DFT results

| compound | method | remark | result |
|---|---|---|---|
| molybdenum adatom on palladium (100) | GGA-PBEsol | the adatom is metastable, as it's lower once it enters or rearranges the surface; functionals disagree on its spin | distance to the closest Pd atom at the energetically most favorable site 2.34 angstrom; had at the global-minimum site (zero at the clean surface's outermost atom) 0.90 angstrom; Bader charge at the preferred adsorption site 0.90 e; absolute Hirshfeld spin moment of the adatom at its most stable site 0.00 μ_B |
| single Ru adatom on 2 ML pseudomorphic Pd/Ru(0001) | r2SCAN+rVV10 | the added element's arrangement is assumed | distance to the closest Pd atom at the energetically most favorable site 2.46 angstrom; had at the global-minimum site (zero at the clean surface's outermost atom) 1.86 angstrom; Bader charge at the preferred adsorption site 0.44 e; absolute Hirshfeld spin moment of the adatom at its most stable site 3.13 μ_B; energy of the hcp hollow relative to the fcc hollow -0.004 eV |
| Cu monomer on a pseudomorphic Pd monolayer supported on Cu(100) | r2SCAN+rVV10 | the added element's arrangement is assumed | adatom–Pd bond length (shortest) at the lowest-barrier diffusion transition state 2.41 angstrom; zTS − z_top(clean) for the lowest-barrier hop 1.87 angstrom; q_Bader at the saddle point of the easiest hop 0.24 e; magnitude of the adatom's Hirshfeld magnetic moment (spin only) at the easiest hop's transition state 0.00 μ_B |